1. amorphous InGaZnO4 generated with a cooling rate of 270 K/ps, O atom (bonded to 3 In and 1 Ga; 3.49 Å from the defect) at an O vacancy holding one H (charge -1; as H on metal; the missing O was bonded to 1 In, 1 Ga and 1 Zn; nearest metals Zn at 1.6 Å, In at 2.0 Å, Ga at 2.5 Å, Zn at 3.1 Å and Zn at 3.5 Å): HSE06 on r²SCAN geometries (remark: such values missed their lab check; a learned potential made the glass; it may ionize in a larger cell; metals trap two of the electrons, and in HSE06 such forms are almost never as stable as charge +1; includes a lasting rearrangement of the glass) nuclear quadrupole coupling constant C_Q of ¹⁷O 3.56 MHz